DFT results

B1 HK by r2SCAN+D4 -> E<sub>f</sub> -0.3 eV per atom [observed: formation enthalpy = -57.74 kJ/mol (298 K)]